First-principles data

Crystal, System, Theory, Remark, A_iso(⁶⁹Ga) [MHz], Dipolar hyperfine coupling T(⁶⁹Ga) (A∥ = A_iso + 2T) [MHz]
α-GaN, "complex formed by F at an interstitial site and a Fe-on-Ga substitution, charge -1, spin 5/2, about Cs symmetry, nucleus: Ga with 4 N at 1.91 to 1.95 Å, 3.2 Å from the atom with the most spin, mean of 2 alike", HSE06, the isotropic part lacks core polarization, 3.81, 0.77